DFT results

crystal  case  functional  remark  isotropic hyperfine coupling constant A_iso of the 14N nucleus with the most spin density, charge state +3 [MHz]
N_O near the a-Al2O3/a-InGaZn4O7 interface  at a depth of 1.0 Å in amorphous InGaZn4O7 from interface 1, with 1 Al, 2 Ga and 1 Zn nearest neighbors  hybrid DFT (HSE06)  one site in one model; this method missed its lab check  23.6